Computed values

tetragonal CsPb<sub>2</sub>Cl<sub>5</sub>
functional: HSE06
calculated least direct gap: 4.95 eV

Cl6 K3 Rh1 (R-3), temperature: 300
functional: Boltzmann equation in PET-MAD, on a structure that the potential relaxed and DFT didn't
mean lattice thermal conductivity at 300 K by the Boltzmann equation in a learned potential: 0.47 W/(m K)
lattice thermal conductivity in its best direction at 300 K by the Boltzmann equation in a learned potential: 0.51 W/(m K)
lattice thermal conductivity in its worst direction at 300 K by the Boltzmann equation in a learned potential: 0.45 W/(m K)
ratio of the best direction's lattice thermal conductivity to the worst's at 300 K by the Boltzmann equation in a learned potential: 1.13
mean lattice thermal conductivity with one isotope of each element at 300 K by the Boltzmann equation in a learned potential: 0.47 W/(m K)
mean width of the phonons, as a share of their frequency, at 300 K by the Boltzmann equation in a learned potential: 7.2 %

Br2 Cr2 S1 Se1 (Pmm2)
functional: r²SCAN+rVV10
calculated band gap: 0.74 eV

Ag1 I1 P6 (P-1)
functional: HSE06
calculated least direct gap: 1.37 eV
calculated band gap with spin-orbit coupling: 1.35 eV

Mn13 P1 Si21 Zn1 (C2)
functional: r2SCAN
magnetic moment: 0.00 μB per atom

Bi1 Sb1 Th1 (I4/mmm)
functional: PBEsol
logarithmic mean energy of the phonons that couple: 8.7 meV
product of λ and the phonons' mean square energy: 28 meV²

Ca2 I1 Os1 Si1 (R3m)
functional: r2SCAN
formation energy: -0.86 eV per atom

Mg2 Sb2 Sr1 (P-3m1)
functional: r²SCAN+rVV10
mean mass of the heavier carrier: 0.49 mₑ